{"formula": "perovskite SrHfO3 with 2 Y for Sr and 1 Sr vacancy in 8 formula units", "case": "lowest arrangement found, stress-free, space group Pm, pseudocubic axes a ≤ b ≤ c", "xc": "DFT-LDA", "remark": "not checked against measurements; includes local shifts around the defects", "mean polar displacement of Hf along a [Å]": 0.035, "mean polar displacement of Hf along b [Å]": 0.000, "mean polar displacement of Hf along c [Å]": 0.037, "ionic polarization from formal charges [μC/cm²]": 12.7}
{"formula": "perovskite-phase SrHfO3 with 2 aluminum substituted for hafnium and 1 oxygen vacancy for every 8 formula units", "case": "lowest arrangement found, stress-free, space group Amm2, pseudocubic axes a ≤ b ≤ c", "xc": "r²SCAN+rVV10", "remark": "not checked against measurements; includes local shifts around the defects", "mean polar displacement of Hf along a [Å]": 0.004, "mean polar displacement of Hf along b [Å]": 0.004, "mean polar displacement of Hf along c [Å]": 0.000, "ionic polarization from formal charges [μC/cm²]": 0.5}